YbClF [P4/nmm] was studied in r²SCAN, where its D_calc equals 7.34 g/cm3, its decomposition energy ΔEd (compound minus competing phases) equals -45 meV per atom and its E_coh equals 4.78 eV per atom.

Within r²SCAN, NbIn2 [P4/nmm] is found to have a D_calc of 7.88 g/cm3, an E_coh of 3.66 eV per atom and a total DOS at the Fermi energy of 0.414 per eV per atom.